Calculated properties

MnLi2O2F(010) slab (space group Cc), 8.7 Å film | MS2 | largest single-site spin moment (m_max) 3.634 Bohr magnetons
manganese selenide (MnSe) (space group R-3m) | rSCAN | largest single-site spin moment (m_max) 4.292 Bohr magnetons
K3Ta2NbO9 (space group P-3m1), neutral Ta vacancy, 30-atom cell | PBE | largest single-site spin moment (m_max) 0.834 Bohr magnetons
B2 FeCo (space group Pm-3m) | PBEsol | largest single-site spin moment (m_max) 2.755 Bohr magnetons | direction-averaged ωp 6.507 eV | mean ρ0 × λ over crystal directions 7.378 10⁻¹⁶ Ω m²; vs experiment: ordered moment = 3.05 μB (ordered CsCl type, for Fe, approximate)
Cr2O2BrCl, sheet | PBE+U | largest single-site spin moment (m_max) 2.952 Bohr magnetons
TbLaTe6 (space group Amm2), sheet, 2 layers | PBE+D3(BJ) (remark: not the ground state) | largest single-site spin moment (m_max) 5.852 Bohr magnetons
AlGaLi2Te4 (space group I-4), neutral aluminum monovacancy (V_{Al}), 32-atom cell | PBE | largest single-site spin moment (m_max) 0.186 Bohr magnetons
Al4GaInN6 (space group P3m1), neutral aluminum monovacancy (V_{Al}) (site 3 of 4), 36-atom cell | LAK | largest single-site spin moment (m_max) 0.494 Bohr magnetons
Mn2FeCuO6 (space group R3) | r2SCAN | largest single-site spin moment (m_max) 3.668 Bohr magnetons
CuNa2F4 (space group P2_1/c) | revPBE | largest single-site spin moment (m_max) 0.717 Bohr magnetons
VZr3O8(001) slab (space group Immm), 6.8 Å film | PBE | largest single-site spin moment (m_max) 0.692 Bohr magnetons
SiGe3N4O2 (space group P1), neutral N vacancy (site 1 of 4), 30-atom cell | r2SCAN | largest single-site spin moment (m_max) 0.274 Bohr magnetons